DFT results

| formula | symmetry | system | functional | remark | surface energy [J/m2] |
|---|---|---|---|---|---|
| Ca2Fe2Ge2N(010) | C2/m, monoclinic | 3.9 Å film | HSE06 | doubtful: it includes the strain energy of another functional's geometry | 1.30 |
| WSi(100) | P4/nmm, tetragonal | 11.0 Å film | r2SCAN | - | 3.24 |
| Ni2CuAl(110) | Pmmm, orthorhombic | 4.1 Å film | HSE06 | doubtful: it includes the strain energy of another functional's geometry | 1.70 |
| ZrTaIr2(110) | P4/mmm, tetragonal | 4.2 Å film | HSE06 | doubtful: it includes the strain energy of another functional's geometry | 2.32 |
| Pb2O3(001) | Pnma, orthorhombic | 8.8 Å film | r2SCAN+rVV10 | - | 0.90 |
| Y3Ge2(101) | P4/mbm, tetragonal | 5.5 Å film | AM05 | doubtful: it includes the strain energy of another functional's geometry | 1.55 |
| In5P2As2Sb(010) | Cm, monoclinic | 6.5 Å film | HSE06 | - | 0.58 |
| PdAl3(100) | Pnma, orthorhombic | 6.7 Å film | BEEF-vdW | doubtful: it includes the strain energy of another functional's geometry | 1.16 |
| Y2Co2Zn(100) | Immm, orthorhombic | 6.1 Å film | N12 | doubtful: it includes the strain energy of another functional's geometry | 1.61 |
| Sc2CrC2(001) | C2/m, monoclinic | 22.0 Å film | LDA | doubtful: it includes the strain energy of another functional's geometry | 2.44 |
| AuGa(10-10) | P63/mmc, hexagonal | 10.0 Å film | PET-MAD-S 1.6 (machine-learned potential) | - | 0.68 |
| Al4PAsSb2(11-20) | P3m1, trigonal | 6.2 Å film | LDA | doubtful: it includes the strain energy of another functional's geometry | 0.70 |
| ZrMoN(100) | P4/nmm, tetragonal | 8.0 Å film | SCAN+rVV10 | doubtful: it includes the strain energy of another functional's geometry | 3.35 |
| Mo2Ni(101) | I4/mcm, tetragonal | 5.5 Å film | LDA | doubtful: it includes the strain energy of another functional's geometry | 3.12 |
| Cu5Al | P-62m | (10-10) surface, 15.3 Å film | vdW-DF3-opt2 | doubtful: it includes the strain energy of another functional's geometry | 1.91 |
| Hf2N2Se(100) | Immm, orthorhombic | 7.1 Å film | PBEsol | - | 1.57 |
| BaCeN2(11-20) | P63/mmc, hexagonal | 7.3 Å film | r2SCAN | - | 0.72 |
| CoNiCu2 | P3m1 | (11-20) surface, 6.2 Å film | MACE-MPA-0 (machine-learned potential) | - | 1.99 |
| ZrNi2Al5(100) | I4/mmm, tetragonal | 8.0 Å film | HSE06 | doubtful: it includes the strain energy of another functional's geometry | 1.92 |
| Nb5V(010) | C2/m, monoclinic | 13.6 Å film | optB88-vdW | doubtful: it includes the strain energy of another functional's geometry | 2.11 |
| NaCl-type BaPo(110) | - | 10.0 Å film | PBEsol | - | 0.51 |
| Pt2AuZn6(001) | C2/m, monoclinic | 15.7 Å film | r2SCAN | - | 1.13 |
| VMo2C2(11-20) | R-3m, rhombohedral | 8.9 Å film | r2SCAN+SOC | doubtful: it includes the strain energy of another functional's geometry | 3.01 |
| Sr2MgSb2(010) | Cmc21, orthorhombic | 8.8 Å film | HSEsol | doubtful: it includes the strain energy of another functional's geometry | 0.64 |
| Ti2MoAl(110) | P4/mmm, tetragonal | 11.4 Å film | r2SCAN | - | 2.26 |
| La2TaN3O(100) | Immm, orthorhombic | 7.9 Å film | HSE06 | - | 1.17 |
| scheelite-type BaWO4 | I41/a | (001) surface, 9.4 Å film | PBEsol | - | 0.40 |
| FrRb2Br3(10-10) | P-3m1, trigonal | 8.6 Å film | SG4 | doubtful: it includes the strain energy of another functional's geometry | 0.23 |
| RbWCl6(11-20) | R-3m, rhombohedral | 14.2 Å film | MS-PBEl | doubtful: it includes the strain energy of another functional's geometry | -0.02 |
| MgIrAgIn(110) | F-43m, cubic | 9.1 Å film | r2SCAN+SOC | doubtful: it includes the strain energy of another functional's geometry | 1.07 |
| In2Te | P-3m1 | (0001) surface, 5.5 Å film | PBEsol | - | 0.36 |
| SrTl3(111) | Pm-3m, cubic | 14.1 Å film | PET-MAD-S 1.6 (machine-learned potential) | - | 0.47 |